Computed values

| compound | system | theory | remark | result |
|---|---|---|---|---|
| isolated neutral O–Ca atom pair | lowest electronic state found, relative to the separated-atom limit | scalar-relativistic MP2 | not checked against measurements; less sure, as one determinant describes the pair poorly | pair potential V(r) at r = 0.8 Å 73.38 eV |
| cyclo[CCHCHCHCH] adsorbed on Si-terminated C49-TiSi2(021) (axes a < c < b) | - | rev-vdW-DF2 | - | net Bader charge of the adsorbate -2.30 e; ΔΦ (after minus before adsorption) at one adsorbate per 1.36 nm² -0.45 eV; highest harmonic vibrational frequency of the adsorbate 3037 1/cm |
| melt-quenched amorphous InGaZnO4 (quench rate 3 K/ps) | O atom (bonded to 1 In, 1 Ga and 1 Zn at 1.82 to 2.15 Å), pristine, quenched model 8 | r2SCAN with semicore states | such values missed their lab check; a learned potential made the glass | ¹⁷O C_Q 5.06 MHz |
| amorphous In2O3 | O atom (bonded to 3 In; 3.15 Å from the defect) at an O vacancy (charge +2; the missing O was bonded to 3 In; nearest metals In at 2.2 Å, In at 2.4 Å, In at 2.6 Å, In at 3.2 Å and In at 3.6 Å) | r2SCAN | such values missed their lab check; a learned potential made the glass | ¹⁷O C_Q 6.03 MHz; ηQ 0.51 |
| bare m-HfO2(-111) surface | N atom (in C2H6N; bonded to 2 C, and to 2 Hf of the surface) of the adsorbed product of the step SiMe3(NMe2) → SiMe3* + NMe2*, at a coverage of 0.76/nm² | HSE06 ΔSCF on r2SCAN+rVV10 geometries | its lab check passed, but had no case like this; the product may have lower forms | N 1s BE (vs. E_vac of the adsorbate-free surface, one-point calibration to experiment) 402.93 eV |
| pristine Cu(111) | reaction [C2H3O2]* + HfCl4 → Cl* + [C2H3O2]HfCl3* at a full inhibitor layer of acetic acid (bound by AcOH → C2H3O2* + ½ H2; 6.7 per nm²), less one molecule per cell,, 1.48 nm² supercell | rev-vdW-DF2//r2SCAN+rVV10 | not checked against measurements; a higher saddle may lie on the way; from a constrained structure, not a true saddle | apparent activation energy relative to the separated reactants -1.32 eV; activation barrier relative to the adsorbed state 0.50 eV |
| the reaction CH2CCH2* → CH2CCH* + H* on Ir(211) | - | optB88-vdW//rev-vdW-DF2 | not checked against measurements | ΔE of reaction with adsorbates at infinite separation -0.32 eV |
| silicon (100) (clean p(2×2) buckled-dimer starting surface, added fluorine coverage 13.5 nm⁻²) | one impact of a neutral 25 eV Ar atom, normal incidence, impact parameters 0.72 Å to F (1.0 Å above the surface) and 1.81 Å to Si (0.2 Å below), slab at 0 K, depth measured from the topmost host atom, positive inward | r2SCAN molecular dynamics | one trajectory, not a mean | projectile depth after 1.2 fs -4.15 Å; projectile depth after 7.1 fs -3.50 Å; projectile depth after 13.1 fs -2.85 Å; projectile depth after 19.6 fs -2.21 Å; projectile depth after 21.1 fs -2.09 Å; projectile depth after 30.2 fs -1.57 Å |